[DFT-HSE06] Y2Pd2Al (P4/mbm, #127), neutral Pd vacancy defect, supercell size: 30 atoms: average DOS within approximately ±0.4 eV of the Fermi level = 0.498 states/eV per atom
[DFT-HSE06] Co2In3 (P-3m1, #164): average DOS within approximately ±0.2 eV of the Fermi level = 0.363 states/eV per atom, spin polarisation near the Fermi level = -46.46 %, max. atomic spin moment ms = 1.731 Bohr magnetons
[PET-OMat-S (machine-learned potential)] Y2MnAsO8 (I-4m2, #119): lowest zone-center optical phonon frequency (negative if imaginary) = 106.3 cm⁻¹
[DFT-r2SCAN] RuPt (R-3m), (11-20) surface, 6.8 Å film: surface energy γ = 2.49 J/m²
[DFT-PBEsol] BaPt2Ga2 (I4/mmm), neutral Pt-on-Ga antisite, 25-atom cell, from the pure elements: defect formation enthalpy ΔHf = 0.96 eV
[DFT-PBEsol] In2BiSe4 (Imma, #74), Sb substitutional on Se (next to 1 Bi and 3 In), 1 out of 16: average DOS within approximately ±0.4 eV of the Fermi level = 0.218 states/eV per atom
[HSE12] Rb2NiSb2, (100) film, about 7 Å thick (on the ordered crystal's own axes), with As for the outermost Sb: calculated lowest direct bandgap = 1.981 eV
[DFT-r2SCAN] ScRhPtIn (1 0 0) (I-4m2, #119), 10.7 Å thick layer: vacuum work function = 3.97 eV
[DFT-PBEsol] Ca2IrRhAl (Imm2, #44): calculated band gap = 0.00 eV
[r²SCAN+D4] LiGaSi2O6 clinopyroxene (0 0 1) (C2/c, #15), 7.4 Å thick layer: calculated lowest direct bandgap = 2.857 eV
[DFT-HSE06] Zr3TiN4 (I4/mmm), P substituting for N (next to 1 Ti and 5 Zr), 1 in 16: substitution energy E_sub = 3.54 eV
[DFT (LDA)] SrBi2O4 (C2/m), Ru substituting for Bi (site 2 of 2), 1 in 8: net spin magnetic moment per cell = 0.999 Bohr magnetons, max. atomic spin moment ms = 0.682 Bohr magnetons
[DFT-r2SCAN] In2Ga3As4Sb (F222), Hg substituting for In, 1 in 6: substitution energy E_sub = 0.90 eV
[MVS] MgMnSe2O8 (I-4m2, #119), neutral Mg antisite on the Se site (site 2 of 2), supercell size: 36 atoms: net spin magnetic moment per cell = 11 Bohr magnetons, max. atomic spin moment ms = 4.589 Bohr magnetons
[HISS+SOC] InSnSb (11-20) (P3m1, #156), 4.3 Å thick layer (remark: doubtful): calculated band gap = 0.34 eV
[DFT-PBEsol] V8W (I4/mmm, #139), Mn substitutional on vanadium (14-fold site), 1 out of 24: average DOS within approximately ±0.4 eV of the Fermi level = 1.334 states/eV per atom